Computed values

compound, system, method, remark, result
"Hf0.5Zr0.5O2:(Sr,W) in the polar Pca2₁ phase, on 3.12% and 3.12% of cation sites respectively", "σ = 0, Hf15Zr15SrWO64 SQS (one configuration), homogeneous P reversal through P4_2/nmc", r2SCAN+rVV10, not checked against measurements; probably an upper bound, "transition-state energy for polarization switching, relative to the initial polar state 43.2 meV per formula unit"
wurtzite ZnO with Ca on 8.33% of the cation sites, "(0001) film at 0% biaxial strain, one quasi-random Zn44Ca4O48 cell, uniform polarization reversal through the layered hexagonal structure", HSE06 on r2SCAN+rVV10 geometries, not checked against measurements, "transition-state energy for polarization switching, relative to the initial polar state 252.2 meV per formula unit"
"polar orthorhombic (Pca2_1) ZrO2, Mg on 3.12% of cation sites, compensating O vacancies on 1.56% of O sites, uncompensated O vacancies on 1.56% of O sites", "stress-free boundary conditions, one quasirandom Zr31MgO62 simulation cell, whole-cell polarization switching that swaps polar and spacer layers", r²SCAN, not checked against measurements, "transition-state energy for polarization switching, relative to the initial polar state 38.5 meV per formula unit; relative energy of the reversed state (initial state = 0, dopants not redistributed) 24.3 meV per formula unit; Ps = ΔP/2 along the c axis 47.7 μC/cm2"
polar orthorhombic (Pca21) HfO2 with Sc on 6.25% of the cation sites and compensating vacancies on 1.56% of the O sites, "(111) layer under equibiaxial strain of -1%, one Hf30Sc2O63 special quasi-random cell, domain-wall-free switching through Pbcm with oxygen displaced across the cation layers", GGA-PBEsol, not checked against measurements, "transition-state energy for polarization switching, relative to the initial polar state 160.6 meV per formula unit; relative energy of the reversed state (initial state = 0, dopants not redistributed) 4.7 meV per formula unit; Ps = ΔP/2 along the c axis 66.5 μC/cm2"